Calculated properties

## single B atom inserted into amorphous Ru₅₀Ta₅₀, in one cell, at the highest saddle of the easiest endless path, with nearby atoms Ru 2.05, Ru 2.07, Ta 2.21, Ta 2.22, Ru 2.50, Ta 2.51, Ta 2.70 Å away
r²SCAN results
remark: a learned potential made the glass; no mode is imaginary here, as the unstable one also moves the host
ω_min of the three B vibrational modes in the frozen-host approximation: 231 cm-1
vibrational wavenumber of B in the frozen host (intermediate of three modes): 661 cm-1
frequency of the highest of three localized B vibrations with the host held fixed: 681 cm-1